Computed values

Q: What does PET-MAD-S 1.6 (machine-learned potential) give for rutile-type silicon dioxide ([100], [001] shear strain component = +1.2%)?
A: The energy relative to the unstrained cell is 0.868 meV/atom and the shear stress is 3.023 GPa.

Task: estimate the MACE-MPA-0 (machine-learned potential) result for 21R-carborundum (-1% uniaxial strain parallel to [1-100]).
Answer: energy relative to the unstrained cell 1.334 meV/atom and uniaxial stress, positive in tension -4.035 GPa

Task: estimate the GFN1-xTB (tight binding) result for monoclinic Ti5CN4 (space group C2/m) (-3% biaxial strain parallel to (001), zero out-of-plane strain).
Answer: energy relative to the unstrained cell 30.73 meV/atom and mean in-plane stress, positive in tension -19.47 GPa

Q: What does GFN1-xTB (tight binding) give for InGaP2 (space group Cm) (-0.75% uniaxial strain along [100])?
A: The energy relative to the unstrained cell is 0.381 meV/atom and the uniaxial stress, positive in tension is -0.662 GPa.

Task: estimate the PET-OMat-S (machine-learned potential) result for tetragonal LaLuAl2O6 (space group I-42m) (-1.2% (100) biaxial strain).
Answer: energy relative to the unstrained cell 4.037 meV/atom and mean in-plane stress, positive in tension -5.187 GPa

Task: estimate the DFT (PBEsol) result for tetragonal ordered Si1.5Ge0.5C (space group I-4m2) (-4.5% (001) biaxial strain) (remark: doubtful).
Answer: energy relative to the unstrained cell 41.21 meV/atom

Task: estimate the r2SCAN meta-GGA result for Sr2ZrTiO6 (space group I4/m) (-1% uniaxial strain along [001]).
Answer: energy relative to the unstrained cell 1.196 meV/atom and uniaxial stress, positive in tension -3.014 GPa

Q: What does CHGNet 0.3.0 (machine-learned potential) give for Hg2CuTi-type Mn2CoGe (-0.5% uniaxial strain parallel to [001])?
A: The energy relative to the unstrained cell is 0.006 meV/atom and the uniaxial stress, positive in tension is -0.059 GPa.

Q: What does PET-MAD-S 1.6 (machine-learned potential) give for rock-salt InSb (space group Fm-3m) (+0.5% uniaxial strain along [111])?
A: The energy relative to the unstrained cell is 0.091 meV/atom and the uniaxial stress, positive in tension is 0.217 GPa.

Q: What does r2SCAN meta-GGA give for Ag2MgHgAs2S6 (space group P1) (+1.5% uniaxial strain along [100])?
A: The energy relative to the unstrained cell is 0.819 meV/atom and the uniaxial stress, positive in tension is 0.826 GPa.

Task: estimate the DFT-LDA result for a nanosheet of Bi2Te2Se (isotropic in-plane strain of -0.8%).
Answer: energy relative to the unstrained cell 1.260 meV/atom and mean in-plane stress, positive in tension -0.669 N/m

Task: estimate the DFT (PBE) result for orthorhombic aluminium oxide (space group Pna21) ([001], [010] shear strain component = +3%).
Answer: energy relative to the unstrained cell 2.587 meV/atom and shear stress 2.961 GPa

Task: estimate the PET-MAD-S 1.6 (machine-learned potential) result for Ta2Nb2CN3 (space group Cm) (-1.5% uniaxial strain along [100]).
Answer: energy relative to the unstrained cell 1.799 meV/atom and uniaxial stress, positive in tension -3.624 GPa

Task: estimate the SevenNet-0 (machine-learned potential) result for a sheet of ZrNCl (+1.5% uniaxial strain in its plane, at right angles to a shortest lattice vector, other dimensions held).
Answer: energy relative to the unstrained cell 1.513 meV/atom and uniaxial stress, positive in tension 1.656 N/m

Task: estimate the EAM (force field) result for tetragonal Mg3PdCu8 (space group P-4m2) ([100], [001] shear strain component = +4.5%).
Answer: energy relative to the unstrained cell 4.211 meV/atom and shear stress 2.034 GPa

Task: estimate the DFT (PBEsol) result for trigonal HgZnSeTe (space group P3m1) (-1.5% (11-20) biaxial strain).
Answer: energy relative to the unstrained cell 3.291 meV/atom and mean in-plane stress, positive in tension -1.190 GPa

Q: What does PET-OMAD-S (machine-learned potential) give for tetragonal ordered Ta2.5Nb0.5Sb (space group P-4m2) (-1% (001) biaxial strain)?
A: The energy relative to the unstrained cell is 4.532 meV/atom and the mean in-plane stress, positive in tension is -4.052 GPa.

Task: estimate the DFT (PBE) result for HfTiSi2O8 (space group Pm) (-3% biaxial strain in the (001) plane).
Answer: energy relative to the unstrained cell 20.98 meV/atom and mean in-plane stress, positive in tension -11.35 GPa

Q: What does PET-MAD-S 1.6+D3(BJ) (machine-learned potential) give for Ga2SeS (space group P63mc) (-1.5% biaxial strain in the (0001) plane, other dimensions held)?
A: The energy relative to the unstrained cell is 4.696 meV/atom and the mean in-plane stress, positive in tension is -2.276 GPa.

Task: estimate the MACE-MPA-0 (machine-learned potential) result for hexagonal CaPt2Al9 (space group P6/mmm) (-2% (0001) biaxial strain).
Answer: energy relative to the unstrained cell 7.691 meV/atom and mean in-plane stress, positive in tension -3.472 GPa

Task: estimate the AM05 result for monoclinic ordered Ge0.25Si0.75C (space group Cm) ([001], [010] shear strain component = +3%).
Answer: energy relative to the unstrained cell 5.550 meV/atom and shear stress 5.505 GPa

Task: estimate the MACE-MPA-0 (machine-learned potential) result for orthorhombic Al3GaSb2As2 (space group Fmm2) (+1.6% (001) biaxial strain).
Answer: energy relative to the unstrained cell 3.017 meV/atom and mean in-plane stress, positive in tension 1.121 GPa

Q: What does DFT (PBE) give for monoclinic RuFeTe2Se2 (space group P2/m) (+1% (100) biaxial strain) (remark: doubtful)?
A: The energy relative to the unstrained cell is 2.567 meV/atom and the mean in-plane stress, positive in tension is 2.084 GPa.

Q: What does MACE-MPA-0 (machine-learned potential) give for LaMnSi2 (space group Cmcm) (+2% biaxial strain in the (010) plane)?
A: The energy relative to the unstrained cell is 6.730 meV/atom and the mean in-plane stress, positive in tension is 2.734 GPa.

Task: estimate the GFN1-xTB (tight binding) result for indium(III) phosphide (-1.5% (001) biaxial strain).
Answer: energy relative to the unstrained cell 2.965 meV/atom and mean in-plane stress, positive in tension -1.205 GPa

Q: What does vdW-DF-cx give for orthorhombic Zn4SSe2Te (space group Pmm2) (ε = +2% along [100], all other strain components zero)?
A: The energy relative to the unstrained cell is 2.931 meV/atom and the uniaxial stress, positive in tension is 2.025 GPa.

Task: estimate the DFT (PBEsol) result for aluminium antimonide (+1.6% biaxial strain parallel to (001), zero out-of-plane strain).
Answer: energy relative to the unstrained cell 5.452 meV/atom and mean in-plane stress, positive in tension 1.810 GPa

Q: What does PET-OMat-S (machine-learned potential) give for monoclinic LiTiV2O6 (space group Cm) (-0.8% (100) biaxial strain)?
A: The energy relative to the unstrained cell is 0.580 meV/atom and the mean in-plane stress, positive in tension is -1.111 GPa.

Q: What does MACE-MPA-0 (machine-learned potential) give for Mg4PbSiO8 (space group F-43m) (+2% biaxial strain in the (111) plane)?
A: The energy relative to the unstrained cell is 7.677 meV/atom and the mean in-plane stress, positive in tension is 5.345 GPa.

Q: What does MACE-MPA-0 (machine-learned potential) give for CdHgZnSe3 (space group Imm2) (-2.25% uniaxial strain along [100])?
A: The energy relative to the unstrained cell is 2.012 meV/atom and the uniaxial stress, positive in tension is -1.019 GPa.

Task: estimate the PET-OMAD-S (machine-learned potential) result for tetragonal Ba3Mo2O7 (space group I4/mmm) (-1% (110) biaxial strain).
Answer: energy relative to the unstrained cell 2.185 meV/atom and mean in-plane stress, positive in tension -2.475 GPa

Task: estimate the DFT (PBEsol) result for rhombohedral HgZnSSe (space group R3m) (+2% uniaxial strain parallel to [0001]).
Answer: energy relative to the unstrained cell 2.334 meV/atom and uniaxial stress, positive in tension 1.656 GPa